Crystal  Space group  Case  Method  Remark  Surface energy γ [J m⁻²]
CuCoRhIr (11-20)  #156  7.9 Å film  r2SCAN  doubtful  2.5